First-principles data

## Mo2SBr2 (Cmcm), neutral interstitial Mo, 30-atom cell
HSE06@PBE results
calculated width of the largest electronic gap close to EF: 1.232 eV
calculated energy separation between the highest filled and lowest empty states: 1.232 eV
observed: Mo2SBr2 (Cmcm): band gap 1.64 eV (single crystal, direct, freshly cleaved bulk crystal surface, p-type, scanning tunneling spectroscopy)

## ordered Cd0.8Hg0.2S (Cm), Cl substituting for S (site 3 of 5), 1 in 15
HSE06 results
calculated width of the largest electronic gap close to EF: 1.172 eV
calculated energy separation between the highest filled and lowest empty states: 0.000 eV

## YInN2 (Imm2), Cd substituting for Y (site 3 of 4), 1 in 8
PBE results
remark: doubtful
calculated width of the largest electronic gap close to EF: 0.239 eV

## ordered Cd0.6Zn0.4S0.8Se0.2 (Cm), neutral S vacancy (site 2 of 4), 30-atom cell
SCAN results
calculated width of the largest electronic gap close to EF: 1.306 eV
calculated energy separation between the highest filled and lowest empty states: 1.306 eV